Simulation summary

formula	space group	system	functional	defect formation enthalpy ΔHf [eV]
MnPt₉Sn₂	#123	neutral Sn-site vacancy (V_Sn), supercell size: 24 atoms, reference: pure elements	r²SCAN	2.55